Simulation summary

At the r2SCAN meta-GGA level, a Ga atom (neighbours O at 1.80, 1.83 and 1.84 Å; nearest metal Ga at 2.59 Å; 1.89 Å from the defect) at an O vacancy holding one H (charge 0; as H on metal; the missing O was bonded to 3 Ga; nearest metals Ga at 1.9 Å, Ga at 1.9 Å, Ga at 2.0 Å, Ga at 3.6 Å and Zn at 3.7 Å) in amorphous gallium-zinc oxide (5:1 Ga:Zn) (remark: a learned potential made the glass; this form is never the stable one in HSE06) shows an integrated s spin density within the atom's PAW sphere of 0.061 electrons, a p-electron spin moment of the atom within its PAW sphere of 0.075 electrons and an on-site d spin population (PAW sphere) of 0.015 electrons.
According to GGA-PBEsol, H diffusion in bulk fcc Ag (remark: the same calculation in r2SCAN missed its lab check) has a diffusion activation energy Q, including any defect formation of 0.25 eV.
At the scalar-relativistic CCSD(T) level, a neutral Ga atom interacting with a neutral Mo atom in vacuum (zero of energy at infinitely separated atoms, lowest electronic state obtained) (remark: not checked against measurements) shows an interaction energy at a separation of 1.6 Å of 10.20 eV, an interaction energy at a separation of 1.8 Å of 3.755 eV, an interaction energy at a separation of 2 Å of 0.952 eV, an interaction energy at a separation of 2.2 Å of -0.343 eV and an interaction energy at a separation of 2.4 Å of -0.954 eV.
According to LAK on r2SCAN geometries, an O atom (bonded to 3 In; 3.16 Å from the defect) at an O vacancy holding two H (charge +2; as one H on metal and a hydroxyl; the missing O was bonded to 4 In; nearest metals In at 2.0 Å, In at 2.1 Å, In at 2.7 Å, In at 2.8 Å and In at 3.8 Å) in In2O3 (amorphous) (remark: such values missed their lab check; a learned potential made the glass) has a ¹⁷O quadrupole coupling C_Q (eQV_zz/h) of 5.42 MHz.
At the r2SCAN+rVV10 level, Lu-doped anatase TiO2 with 1 Lu on the Ti sublattice and 1 H at interstitial sites per 8 f.u. (most stable of the configurations considered, cell and ions relaxed without stress, Cm (No. 8), a ≤ b along the ideal anatase axes) (remark: this method missed its lab check; the cell is polar, so this may be a frozen ferroelectric's response) shows a frequency of the a-polarised soft phonon of 223 cm^-1, a soft-mode frequency ωs in the b direction of 56 cm^-1, a soft-mode frequency ωs in the c direction of 273 cm^-1, a ratio of the soft-mode dielectric strength to the ionic permittivity along a of 0.16, a proportion of the ionic dielectric response along b arising from the soft phonon of 0.14 and a relative weight of the soft mode in the phonon part of the permittivity (E ∥ c) of 0.11.
At the B2GP-PLYP-D3(BJ)//ωB97X-D3(BJ) level, the gas-phase ion-pair formation e⁻ + BBr3(thf) → BBr2(thf)⁺ + Br⁻ + e⁻ (thf: tetrahydrofuran) (remark: not checked against measurements) shows an Eth (thermochemical, 0 K) of 5.79 eV.
At the transition-state theory on HSE06-D3(BJ)//r2SCAN+rVV10 level, the reaction SiCl2(g) + Cl* → SiCl3* (insertion in a surface bond) at a surface Si atom on Cl-covered Si(001)-2×1, strained by −1.5% in its plane (2.29 nm² cell) (remark: not checked against measurements) shows a base-10 logarithm of the per-site rate (s⁻¹, per free site) of barrier crossing from the gas at 1 Torr and 400 °C of 0.4, a base-10 logarithm of the per-site rate (s⁻¹, per free site) of barrier crossing from the gas at 1 Torr and 600 °C of 0.6, a base-10 logarithm of the per-site rate (s⁻¹, per free site) of barrier crossing from the gas at 1 Torr and 800 °C of 0.8, a base-10 logarithm of the per-site rate (s⁻¹, per free site) of barrier crossing from the gas at 1 Torr and 1000 °C of 1.0, a lg(k/s⁻¹), adsorbed state → TS, at 400 °C of 8.6 and a lg(k/s⁻¹), adsorbed state → TS, at 600 °C of 9.3.
According to GGA-PBEsol, cleavage fracture on a (0001) plane decorated with P_Co substitutional defects in Co in P63/mmc, #194 (P areal density 4.78 nm⁻², i.e. 1 per 4 in-plane primitive cells, uncharged cell, interlayer spacing 1.98 Å at the cut) has a largest local moment μ_max for a cleavage gap opened by 0.25 Å without relaxation of 1.69 μB, a largest local moment μ_max for a cleavage gap opened by 0.45 Å without relaxation of 1.72 μB, a largest local moment μ_max for a cleavage gap opened by 0.5 Å without relaxation of 1.73 μB, a largest local moment μ_max for a cleavage gap opened by 0.65 Å without relaxation of 1.74 μB, a largest local moment μ_max for a cleavage gap opened by 0.9 Å without relaxation of 1.75 μB and a largest local moment μ_max for a cleavage gap opened by 1.4 Å without relaxation of 1.76 μB.
At the rev-vdW-DF2 level, AlFI2 adsorbed on Al/Rh-terminated RhAl(110) (remark: a bond is so stretched that an adsorbate may be little more than its pieces; some starts fell apart, so it may be short-lived) shows a zero-point energy change on adsorption (ΔZPE) of 0.01 eV, a Bader net charge Q_ads of 0.34 e, a change in work function due to adsorption of one adsorbate per 1.01 nm² of 0.11 eV and a highest adsorbate normal-mode frequency (harmonic approximation) of 821 cm^-1.
At the harmonic transition-state theory on rev-vdW-DF2 level, the reaction Zn(C2H5)* + RhCl3* → Zn(C2H5)Cl* + RhCl2* on Rh(111) (remark: this method missed its lab check on barriers; only an estimate, as no saddle converged; a reactant or product has no intact minimum) shows a log10 of the forward reaction rate per site in s⁻¹ at unit coverages and 200 °C of 12.0, a log10 of the forward reaction rate per site in s⁻¹ at unit coverages and 300 °C of 12.0 and a log10 of the forward reaction rate per site in s⁻¹ at unit coverages and 400 °C of 12.1.
According to r2SCAN+rVV10//rev-vdW-DF2, CH2NH* dissociation to CHNH* + H* at the (111) surface of iridium (remark: not checked against measurements) has a ΔrE for separately adsorbed species of -0.24 eV.
According to r2SCAN with HSE06 band edges, Ir on C's site in C in Fd-3m has a maximum stable charge state of 1 e and a lowest stable charge state q of -1 e.
According to rev-vdW-DF2//PBE0-D3(BJ), the gas-phase reaction Ru(dmpd)2 → Ru(CH3C(CH2)CHC(CH2)CH2)(dmpd) + H (dmpd: 2,4-dimethylpentadienyl) (remark: not checked against measurements) has a molar reaction enthalpy at 298 K of 376.4 kJ mol⁻¹.
According to HISS, Sn_Ga with an additional H near the a-SiO2/a-InGaZnO4 interface, model 2 (2.5 Å into the a-InGaZnO4 from interface 1) (remark: one site in one model; shallow levels aren't counted; includes a wider rearrangement of the stack) has a lowest-formation-energy charge state across the whole amorphous InGaZnO4 band gap of 2 e.
At the BEEF-vdW on rescaled rev-vdW-DF2 geometries level, Ga in place of one Mo atom 2.4 Å below the Si-terminated hexagonal MoSi2(10-11) surface (remark: the same calculation in rev-vdW-DF2 missed its lab check on pure metals; metastable, as a structure with a displaced host atom lies lower) shows a reaction energy of Ga-for-Mo substitution by GaH3 gas, with 3/2 H2(g) and solid Mo as by-products of 1.86 eV and a segregation energy E_seg with respect to the same type of site at a depth of 4.6 Å (negative if this site is favoured) of -0.78 eV.
At the rev-vdW-DF2//r2SCAN+rVV10 level, MoO2Cl2 adsorbed on a full inhibitor layer of 3-hexyne (bound by hexyne → C6H9* + ½ H2; 2.8 per nm²), less one molecule per cell, on pristine TiN(100) (in-plane cell area 1.78 nm²) (remark: not checked against measurements; its electronic state is in doubt) shows a molecular E_ads, negative for exothermic adsorption of -3.55 eV.
At the r2SCAN+rVV10 level, a shorted capacitor of monoclinic (P21/c) HfO2 (001) between Ti-ended TiN(111) electrodes (8 cation planes thick, clamped to the polar phase's lattice, twofold axis a along the polar phase's long axis, rock-salt TiN strained to fit the film, abrupt single-domain model) (remark: not checked against measurements) shows an out-of-plane zero-field polarization of the structure at the film center, relative to cubic fluorite of 0.8 μC/cm², an electric displacement D at the film center of 0.8 μC/cm² and an out-of-plane strain ε33 at the film's midplane (reference: bulk at the same in-plane lattice) of 0.7 %.
According to LAK + Landauer transport, the Σ97 (940)[001] symmetric tilt grain boundary in fcc Al (remark: the same calculation in r2SCAN missed its lab check) has a specific resistance (resistance × area) of 0.429 fΩ m², a mean electron reflectivity of 37.3 % and a specific Landauer conductance (per unit area) of 0.8710 ×10¹⁵ S/m².
According to RPBE//rev-vdW-DF2, the reaction CCCHCHCC* → CCHCHCC* + C* on Mo(321) (remark: not checked against measurements) has a ΔrE for separately adsorbed species of 0.01 eV.
At the RPBE//rev-vdW-DF2 level, the reaction CH3CH(CH3)NC(CH3)O* + O* → CH3C(CH3)NC(CH3)O* + OH* on Cu(111) shows a reaction barrier referenced to the separately adsorbed reactants of 0.83 eV.
According to ωB97M-V//ωB97X-D3(BJ), the gas-phase ion-pair formation e⁻ + Mo(iPrCp)2H → Mo(iPrCp)2⁺ + H⁻ + e⁻ (remark: not checked against measurements) has an Eth (thermochemical, 0 K) of 7.48 eV.
At the HISS + one-dimensional multiphonon theory with HSE06 coupling level, C on O's site next to interstitial H in monoclinic HfO2 in P21/c (on the O site with 3 Hf neighbours at a mean 2.08 Å, net spin 0 μB at charge +3 and 1 μB at charge +2, in a metastable form at charge +2) (remark: it has rearranged away from the named sites; one charge is never the lowest (negative U); from an extrapolated curve; near or past the s-wave limit, so it only shows fast capture; such values missed their lab check badly, and real capture can be far faster) shows an electron capture cross section by direct multiphonon emission at 300 K for the defect in charge state +3 of 2.9e-13 cm².
At the GGA-PBEsol level, cluster of 6 Ti atoms on freestanding single-layer MoS2 with one S vacancy per 16 top-layer S sites (unreacted on the surface) (remark: the same calculation in r2SCAN+rVV10 missed its lab check; rests on an intact structure that is metastable against reacting with the surface; the flat form isn't level) shows an energy of the heaped or upright form less the flat-lying form of 0.28 eV.
According to HSE06-D3//r2SCAN+rVV10, the AlCl3/amorphous SiO2 adsorption system, dried surface with strained, exposed silicon and 1.4 free OH per nm² (adsorbed without dissociation, 0.69/nm²) (remark: the same calculation in r2SCAN+rVV10 missed its lab check; one small patch, and a learned potential made the glass; counts from the monomer, though the vapour can be largely dimers; the surface is metastable, as it has a lower form; at best metastable, as a reacted form is lower in r2SCAN+rVV10) has a binding energy to the surface (negative if bound) of -1.67 eV.
According to DFT-LDA, the polar Pca2₁ phase of HfO2 with 3.12 cat.% La and 3.12 cat.% Nb (zero pressure, single Hf30LaNbO64 SQS realization, uniform (no nucleation or domain walls) switching through the tetragonal phase) (remark: the same calculation in r2SCAN+rVV10 missed its lab check; real films switch at far lower fields) has an intrinsic coercive field from max. dE/dP along the path, forward switching of 16.9 MV/cm and an Ec,int from the path's maximum slope, backward direction of 16.7 MV/cm.
At the RPBE at r2SCAN's lattice level, the (As_N + P_N) complex in wurtzite GaN in P63mc, #186 (C1 geometry, q = +2) shows a mean P–Ga distance (defect P to 3 Ga neighbours) of 2.255 Å.
At the HISS level, a Si dangling bond (backed by two N and one O) with added Cl near the interface of SiO2 on Si3N4 (0.7 Å into the a-Si3N4 from interface 2) (remark: one site in one model; the site was built around H, so may be tight; a lower structure may be missing; not checked against measurements) shows a binding energy Eb referenced to an isolated Cl atom, positive for a bound state, with the defect charge unchanged at 0 of 4.13 eV, a binding energy Eb referenced to an isolated Cl atom, positive for a bound state, for the Fermi level at the middle of the amorphous Si3N4 band gap of 4.13 eV and an energy released on binding a free Cl atom, with the Fermi level at the conduction-band minimum of amorphous Si3N4 of 1.88 eV.
At the GGA-PBEsol level, Hf0.5Zr0.5O2:Dy (Pca2₁, 12.5% cation-site substitution, 3.12% of O sites vacant for charge balance) (zero stress, one Hf14Zr14Dy4O62 special quasirandom structure (SQS)) shows an average clamped static dielectric constant of 25.8, a clamped static relative permittivity along a (long axis) of 21.8, a b-axis static k value at fixed strain of 26.0 and a static k value along the polar c axis at fixed strain of 29.5.
At the GGA-PBEsol level, cubic NiP2 in Pa-3, #205 (after r2SCAN structural relaxation) (remark: it has a gap, or nearly one, in some functional, so may be no metal) shows a product of bulk resistivity and electron mean free path, ρ₀λ, for constant mean free path of 87.5 ×10⁻¹⁶ Ω m².
According to harmonic transition-state theory on rev-vdW-DF2, the reaction Al(CH3CH(CH2)CH3)* + H* → Al* + CH3CH(CH3)CH3* on Al-terminated RuAl(100) (remark: this method missed its lab check on barriers) has a common logarithm of the rate constant of the back reaction in s⁻¹ per site, at 300 °C and unit coverages of -1.6.
According to rev-vdW-DF2, SiI2N(CH3)2 adsorbed on Si-terminated TiSi(210) (axes b < c < a) (remark: some starts fell apart, so it may be short-lived) has a shortest Si-Ti distance (adsorbate Si, surface Ti) of 2.49 Å, a shortest I-Ti distance (adsorbate I, surface Ti) of 2.81 Å, a C–N bond length in the adsorbate of 1.46 Å, a N–Si bond length in the adsorbate of 1.73 Å and a longest silicon-iodine bond length in the adsorbate of 2.92 Å.
According to r2SCAN+rVV10//rev-vdW-DF2, W(CH3)2* dissociation to W(CH2)(CH3)* + H* at the (110) surface of tungsten (remark: this method puts whole depositions too far uphill) has a ΔrE for separately adsorbed species of -0.32 eV.